First-principles data

At the DFT-r2SCAN level, PtHfSi [Pnma, #62] shows a spin polarisation of the current, negative for the minority spin of 0.0 %. At the DFT-r2SCAN level, PtRh3Y2Si4 [Ibam, #72] shows a spin polarisation of the current, negative for the minority spin of 0.0 %. According to DFT-r2SCAN, spinel Co2CuS4 has a spin polarisation of the current, negative for the minority spin of 0.0 %. According to DFT-r2SCAN, Hg9Te [P21] has a spin polarisation of the current, negative for the minority spin of 0.0 %. According to DFT-r2SCAN, IrLaSi3 [I4mm, #107] has a spin polarisation of the current, negative for the minority spin of 0.0 %.